Calculated properties

r2SCAN+U+rVV10 predicts that CoInF7 in C2/c (remark: the magnetic order is undecided) has a largest atomic moment of 0.77 μB, a magnetisation of 0.10 T and a lead of parallel spins over the best other order of 0.0 meV per magnetic atom.
r2SCAN+rVV10 gives Sc$_4$Sb$_2$S$_9$ in C2/m a formation energy of -1.54 eV/atom.